First-principles data

| formula | space group | case | method | remark | result |
|---|---|---|---|---|---|
| Co<sub>2</sub>MnGe (001) | Cmcm | slab: large | r²SCAN | - | adsorption energy of N by r2SCAN -0.17 eV; adsorption energy of O by r2SCAN -0.30 eV; adsorption energy of N less that of O by r2SCAN 0.132 eV |
| Ni<sub>31</sub>Si<sub>12</sub> | P321 | - | r²SCAN | −0.55 eV on another face | adsorption energy of N by r2SCAN -0.78 eV |
| α-pentatantalum trisilicide | - | - | r²SCAN | −3.35 eV on another face | adsorption energy of N by r2SCAN -2.94 eV |
| Ta<sub>5</sub>Ge<sub>3</sub> | I4/mcm | - | r²SCAN | −2.83 eV on another face | adsorption energy of N by r2SCAN -2.62 eV |
| Fe<sub>5</sub>Ni<sub>7</sub> (113) | P4/mmm | slab: large | r²SCAN | - | adsorption energy of N by r2SCAN -0.43 eV; adsorption energy of O by r2SCAN -0.79 eV; adsorption energy of N less that of O by r2SCAN 0.363 eV |
| Y<sub>3</sub>FeGe<sub>3</sub> (010) | C2/m | slab: large | r²SCAN | - | adsorption energy of N by r2SCAN -2.42 eV |
| Ti<sub>3</sub>VC<sub>2</sub>Sb<sub>2</sub> (0001) | P3m1 | - | r²SCAN | - | adsorption energy of N by r2SCAN -1.17 eV |
| CrNiP | Pnma | (210) surface | r²SCAN | - | adsorption energy of N by r2SCAN 0.10 eV |
| Fe<sub>5</sub>CoGa<sub>2</sub> (100) | P-4m2 | slab: large | r²SCAN | - | adsorption energy of N by r2SCAN -1.07 eV; adsorption energy of O by r2SCAN -1.08 eV; adsorption energy of N less that of O by r2SCAN 0.012 eV |
| BaMn2As2 | I4/mmm | (100) surface, slab: large | r²SCAN | - | adsorption energy of N by r2SCAN -0.41 eV |
| Fe<sub>7</sub>Al<sub>3</sub> (0001) | R-3m | slab: large | r²SCAN | - | adsorption energy of N by r2SCAN -1.20 eV; adsorption energy of O by r2SCAN -1.31 eV; adsorption energy of N less that of O by r2SCAN 0.109 eV |
| MgRh2Ge | Fm-3m | (110) surface | r²SCAN | - | adsorption energy of N by r2SCAN 0.44 eV; adsorption energy of O by r2SCAN 0.36 eV; adsorption energy of N less that of O by r2SCAN 0.08 eV |
| TaMoN (001) | P4/nmm | - | r²SCAN | - | adsorption energy of N by r2SCAN 1.35 eV |
| TaMo3B2C2 | Amm2 | (001) surface | r²SCAN | - | adsorption energy of N by r2SCAN -0.05 eV |
| Hf<sub>2</sub>MoTl (102) | P4/mmm | slab: large | r²SCAN | - | adsorption energy of N by r2SCAN -3.05 eV |